| Crystal | Symmetry | Case | Method | Remark | Result | measured |
|---|---|---|---|---|---|---|
| majindeite (Mg2Mo3O8) | - | nitrogen replacing oxygen (next to 1 Mg and 3 Mo), 1 in every 16 substituted | RPBE | doubtful: it includes the strain energy of another functional's geometry | substitution energy 3.0 eV | - |
| Hf2TaC3 | Immm | - | PET-OMAD-S (machine-learned potential) | - | minimum optical phonon frequency ω_min at the Γ point (imaginary modes negative) 138.0 cm-1 | - |
| MgZnSiO4 | No. 74 | boron replacing silicon, 1 in every 8 substituted | DFT (PBEsol) | - | substitution energy 3.7 eV | - |
| MgZnSnGeO6 | R3 | - | MACE-MPA-0 (machine-learned potential) | - | modulus of rigidity (Hill average) 68.83 GPa; Hill-averaged Young's modulus 179.8 GPa; elastic stiffness coefficient c11 298.3 GPa; elastic stiffness coefficient c12 130.6 GPa; elastic stiffness coefficient c13 82.30 GPa; elastic stiffness coefficient c33 229.1 GPa | - |
| FeGa3 | No. 136 | (001) face, t_film = 13.2 Å | DFT (PBE) | doubtful | γ_surf 1.7 J m-2 | - |
| Al4HfZrC5 | No. 8 | - | RPBE | - | density of states N(E) averaged over approximately EF ± 0.4 eV 0.155 states/eV per atom | - |
| ScCdAlO4 | No. 160 | neutral cadmium-on-scandium antisite defect, 28-atom simulation cell, with respect to the elemental phases | DFT-LDA | doubtful: it includes the strain energy of another functional's geometry | E_f 8.1 eV | - |
| Al5GaPN5 | Cm | - | SevenNet-l3i5 (machine-learned potential) | - | longitudinal wave speed cL in a polycrystal 8.623 km/s; vt (polycrystal) 4.656 km/s; θD from elastic constants 675.1 K | - |
| FeB-type HfSi | - | (010) face, t_film = 7.5 Å | DFT (PBEsol) | - | γ_surf 2.1 J m-2 | - |
| ordered Zr0.5Ti0.5O2 | No. 13 | - | DFT (PBEsol) | - | shortest interatomic distance 1.916 Å | - |
| GaAlN2 | P-4m2 | - | DFT (PBE) | - | theoretical largest eigenvalue gap in the neighborhood of the Fermi level 2.843 eV; theoretical gap between the highest occupied and lowest unoccupied levels 2.843 eV | - |
| GaAl2As3 | No. 119 | (100) face, t_film = 8.0 Å | DFT-LDA | - | CBM depth below vacuum 4.2 eV | - |
| Tl2O | No. 166 | nanosheet, 4 layers thick | PBE+D3 | - | CBM depth below vacuum 3.8 eV | - |
| Ba2SnO4 | No. 139 | (001) face, t_film = 20.2 Å | DFT (PBE) | - | valence band maximum below the vacuum level 3.7 eV | - |
| B1 TiC | - | (110) face, t_film = 9.1 Å | DFT (PBE) | - | work function 3.8 eV | work function = 3.7 eV ((110) face) |
| chalcopyrite BeSiAs2 | I-42d | (110) surface, 11.3 Å film | WC | - | theoretical energy band gap 0.4 eV | - |
| AlBN2 | No. 8 | (010) face, t_film = 6.8 Å | DFT (PBEsol) | - | valence band maximum below the vacuum level 4.6 eV | - |
| Mg3CdZn2O6 | No. 156 | neutral hydrogen interstitial, simulation box of 36 atoms | DFT (PBE) | - | maximum host-atom displacement 0.392 Å | - |
| GaAl5N4As2 | P3m1 | - | DFT (PBE) | - | density of states N(E) averaged over approximately EF ± 0.4 eV 0.121 states/eV per atom | - |
| MgHgZnTe3 | No. 156 | (11-20) face, t_film = 4.5 Å | PET-MAD-S 1.6 (machine-learned potential) | - | γ_surf 0.2 J m-2 | - |
| InGaSe2 | P-6m2 | Hg substituting for In, 1 in 8 | PBE+D3(BJ) | - | unit cell dimension a 3.915 Å; c lattice constant 15.93 Å; doped-site bond distance d_avg, averaged over the 4 nearest neighbours 2.698 Å; relative change in mean atomic volume -1.301 % | - |
| Ge4Si3C | P3m1 | (11-20) surface, 3.7 Å film | DFT-LDA | - | valence band maximum below the vacuum level 5.0 eV | - |
| ZrTa5C6 | No. 164 | - | r2SCAN meta-GGA | - | density of states N(E) averaged over approximately EF ± 0.4 eV 0.293 states/eV per atom | - |
| tetragonal HfO2 | - | (100) face, t_film = 16.2 Å | PW91 | - | valence band maximum below the vacuum level 5.8 eV | - |